Task: estimate the PBEsol result for the RuO₂(110)-supported Sb_5 cluster (bare support) (lowest total energy among the structures sampled, no cluster-surface reaction) (remark: the same calculation in r2SCAN+rVV10 missed its lab check; the slab's magnetism may be an artefact).
Answer: energy per atom to break the cluster up completely into isolated adatoms on the surface 0.42 eV, detachment energy of one atom to an isolated adatom 0.39 eV, energy released per atom on forming the adsorbed cluster from free gas-phase atoms (positive if exothermic) 3.55 eV and energy to split into supported clusters of 3 and 2 atoms 0.18 eV

Q: What does PBEsol give for Sb ad-cluster of 4 atoms on Ag(111) (lowest total energy among the structures sampled, no cluster-surface reaction) (remark: the same calculation in r2SCAN+rVV10 missed its lab check)?
A: The energy per atom to break the cluster up completely into isolated adatoms on the surface is 0.45 eV, the detachment energy of one atom to an isolated adatom is 0.47 eV, the energy released per atom on forming the adsorbed cluster from free gas-phase atoms (positive if exothermic) is 3.44 eV and the energy to split into supported clusters of 2 and 2 atoms is 0.84 eV.

Task: estimate the HSE06+D3(BJ)//r2SCAN+rVV10 result for monolayer MoTe₂ with an adsorbed Bi_6 cluster (lowest total energy among the structures sampled, no cluster-surface reaction) (remark: the same calculation in r2SCAN+rVV10 missed its lab check).
Answer: energy per atom to break the cluster up completely into isolated adatoms on the surface 1.72 eV, energy released per atom on forming the adsorbed cluster from free gas-phase atoms (positive if exothermic) 2.40 eV and energy to split into supported clusters of 4 and 2 atoms 1.53 eV

Q: What does PBEsol give for Fe_3 on clean Si(100)-p(2×2) with buckled dimers (lowest total energy among the structures sampled, no cluster-surface reaction) (remark: the same calculation in r2SCAN+rVV10 missed its lab check; an atom lies within the surface; may include a change of the surface itself; includes the cost of raising sunken adatoms to the surface; the intact adatom is only metastable; rests on an intact structure that is metastable against reacting with the surface; the flat form isn't level)?
A: The energy per atom to break the cluster up completely into isolated adatoms on the surface is 0.11 eV.

Task: estimate the r2SCAN+rVV10 result for a 2-atom Zn cluster on hydroxylated α-Al2O3(0001), with 15.3 bridging OH per nm² (lowest form found, unreacted with the surface) (remark: this method missed its lab check).
Answer: energy per atom to break the cluster up completely into isolated adatoms on the surface 0.01 eV, detachment energy of one atom to an isolated adatom 0.02 eV, E/atom above the bulk metal 1.40 eV and energy released per atom on forming the adsorbed cluster from free gas-phase atoms (positive if exothermic) 0.28 eV

Q: What does HSE06+D3(BJ)//r2SCAN+rVV10 give for Co_6 on α-cristobalite SiO₂(101) with 4.9 Cl/nm² (lowest total energy among the structures sampled, no cluster-surface reaction) (remark: the same calculation in r2SCAN+rVV10 missed its lab check; an atom lies within the surface; includes the cost of raising sunken adatoms to the surface; rests on an intact structure that is metastable against reacting with the surface)?
A: The energy per atom to break the cluster up completely into isolated adatoms on the surface is 1.64 eV.

Q: What does r2SCAN+rVV10 give for a 3-atom iron cluster on oxygen-covered Ru(0001) (1/4 monolayer, hcp hollows, 2×2) (lowest energy found, reactions with the surface allowed) (remark: this method missed its lab check; it reacts with the surface, and a lower structure may well be missing; the slab's magnetism may be an artefact)?
A: The energy per atom to break the cluster up completely into isolated adatoms on the surface is 0.95 eV, the E/atom above the bulk metal is 0.25 eV and the energy released per atom on forming the adsorbed cluster from free gas-phase atoms (positive if exothermic) is 4.64 eV.

Task: estimate the RPBE result for the RuAl(110)-supported Al_4 cluster (bare support) (lowest total energy among the structures sampled, no cluster-surface reaction) (remark: the same calculation in r2SCAN+rVV10 missed its lab check; a larger cell may hold a lower, longer shape).
Answer: energy per atom to break the cluster up completely into isolated adatoms on the surface -0.02 eV, detachment energy of one atom to an isolated adatom -0.16 eV, E/atom above the bulk metal -0.59 eV, energy released per atom on forming the adsorbed cluster from free gas-phase atoms (positive if exothermic) 3.75 eV and energy to split into supported clusters of 2 and 2 atoms -0.18 eV

Q: What does HSE06+D3(BJ)//r2SCAN+rVV10 give for Re 4-mer on monolayer hexagonal BN (lowest total energy among the structures sampled, no cluster-surface reaction) (remark: the same calculation in r2SCAN+rVV10 missed its lab check; the flat form isn't level)?
A: The energy per atom to break the cluster up completely into isolated adatoms on the surface is 2.47 eV, the energy released per atom on forming the adsorbed cluster from free gas-phase atoms (positive if exothermic) is 2.82 eV and the energy to split into supported clusters of 2 and 2 atoms is 4.64 eV.

Q: What does rev-vdW-DF2 give for a cluster of 2 Ta atoms on the clean β-Si₃N₄(0001) surface (lowest total energy among the structures sampled, no cluster-surface reaction) (remark: the same calculation in r2SCAN+rVV10 missed its lab check; the intact adatom is only metastable; the surface is metastable, as it has a lower form; the flat form isn't level)?
A: The energy per atom to break the cluster up completely into isolated adatoms on the surface is -0.67 eV and the detachment energy of one atom to an isolated adatom is -1.35 eV.

Q: What does RPBE give for a 4-atom Mg cluster on Al(111) (lowest form found, unreacted with the surface) (remark: the same calculation in r2SCAN+rVV10 missed its lab check)?
A: The energy per atom to break the cluster up completely into isolated adatoms on the surface is 0.27 eV, the E/atom above the bulk metal is 0.25 eV, the energy released per atom on forming the adsorbed cluster from free gas-phase atoms (positive if exothermic) is 1.08 eV and the energy to split into supported clusters of 2 and 2 atoms is 0.54 eV.

Q: What does r2SCAN+rVV10 give for a 6-atom Co cluster on bare hexagonal La2O3(0001) (lowest form found, unreacted with the surface) (remark: this method missed its lab check)?
A: The energy per atom to break the cluster up completely into isolated adatoms on the surface is 1.41 eV, the detachment energy of one atom to an isolated adatom is 1.87 eV, the energy released per atom on forming the adsorbed cluster from free gas-phase atoms (positive if exothermic) is 3.18 eV, the energy to split into supported clusters of 4 and 2 atoms is 2.27 eV and the energy to split into supported clusters of 3 and 3 atoms is 1.80 eV.

Q: What does PBEsol give for the Nb_3 cluster on a 1T-PtSe₂ monolayer (lowest total energy among the structures sampled, no cluster-surface reaction) (remark: the same calculation in r2SCAN+rVV10 missed its lab check; an atom lies within the surface; includes the cost of undoing the adatoms' reaction with the surface; includes a reaction with the surface; rests on an intact structure that is metastable against reacting with the surface)?
A: The energy per atom to break the cluster up completely into isolated adatoms on the surface is -1.37 eV.

Task: estimate the rev-vdW-DF2 result for monolayer MoSe₂ with an adsorbed Au_3 cluster (lowest total energy among the structures sampled, no cluster-surface reaction) (remark: the same calculation in r2SCAN+rVV10 missed its lab check).
Answer: energy per atom to break the cluster up completely into isolated adatoms on the surface 0.92 eV, detachment energy of one atom to an isolated adatom 1.02 eV, E/atom above the bulk metal 1.51 eV and energy released per atom on forming the adsorbed cluster from free gas-phase atoms (positive if exothermic) 1.86 eV

Task: estimate the rev-vdW-DF2 result for monolayer MoS₂ with an adsorbed Zn_5 cluster (lowest total energy among the structures sampled, no cluster-surface reaction) (remark: the same calculation in r2SCAN+rVV10 missed its lab check; a larger cell may hold a lower, longer shape).
Answer: energy per atom to break the cluster up completely into isolated adatoms on the surface 0.18 eV, detachment energy of one atom to an isolated adatom 0.29 eV, E/atom above the bulk metal 0.77 eV, energy released per atom on forming the adsorbed cluster from free gas-phase atoms (positive if exothermic) 0.34 eV and energy to split into supported clusters of 3 and 2 atoms 0.37 eV

Q: What does PBEsol give for Sb ad-cluster of 3 atoms on Pt(111) (lowest total energy among the structures sampled, no cluster-surface reaction) (remark: the same calculation in r2SCAN+rVV10 missed its lab check; a larger cell may hold a lower, longer shape)?
A: The energy per atom to break the cluster up completely into isolated adatoms on the surface is -0.29 eV, the detachment energy of one atom to an isolated adatom is -0.44 eV and the energy released per atom on forming the adsorbed cluster from free gas-phase atoms (positive if exothermic) is 4.85 eV.